Crystal  Case  Functional  Remark  Energy relative to the bulk rock salt (Fm-3m) phase and free H2O at 0 K [meV per cation]
free-standing rock-salt (Fm-3m) MgO(110) slab with 10 cation layers  2×2 supercell, 7 H2O adsorbed on each surface per 50 Å² cell  one-shot HSE06 on r²SCAN+rVV10 orbitals and geometries  not checked against measurements  -125.1